4H-CdI2 / PBE+D3(BJ) / density: 5.722 g cm⁻³ / nearest-neighbor distance averaged over all atoms: 3.001 Å / lattice constant a: 4.245 Å / cell length c: 13.62 Å / d_min(Cd–any atom): 3.000 Å [expt.: density = 5.67 g/cm³, a = 4.24, c = 13.67 Å (Cd(OH)Cl type (C27))]
Nb2W2Mo3 (R3m), under 10 GPa / PBEsol / relative volume change: -3.837 %
TiCo2Al (P4/mmm) / PBEsol / longitudinal wave speed c_L in a polycrystal: 6.902 km s⁻¹ / S-wave velocity of the polycrystalline material: 3.771 km s⁻¹ / θ_D from elastic constants: 547.5 K
Ga3InN4 (P-43m) / LDA (remark: doubtful: it includes the strain energy of another functional's geometry) / enthalpy of formation: -0.54 eV per atom
GaB5N4P2 (Amm2) / PET-MAD-S 1.6+D3(BJ) (machine-learned potential) / enthalpy of formation: -0.37 eV per atom
TlSe (I4/mcm) / r2SCAN / enthalpy of formation: -0.30 eV per atom [expt.: TlSe (tetragonal, I4/mcm): formation enthalpy = -61.1 kJ/mol (298 K)]
Sr2ZrSnO6 (P4/mbm) / PBE / static dielectric constant ε_0: 30.5
CrMn3Ge4 (R3), -2.4% uniaxial strain along [0001] / PBE / magnetic moment per atom: 0.85 Bohr magnetons per atom
NbWTe4 (P-6m2), -3% strain applied along the [11-20] axis / rev-vdW-DF2 / density of states within about 0.2 eV of the Fermi energy: 0.613 states/eV per atom / elastic strain energy: 6.669 meV/atom / uniaxial stress (tension positive): -2.547 GPa
Ge4SSe2Te (Pm) / HSE06@PBE / calculated minimum direct energy gap: 1.051 eV
ZnSiN2 (R3m), in the ZnGeN2 lattice / WC / calculated minimum direct energy gap: 0.356 eV
Rh3Pb2Se2 (R-3m), under 8 GPa / PBE / density of states within about 0.2 eV of the Fermi energy: 0.466 states/eV per atom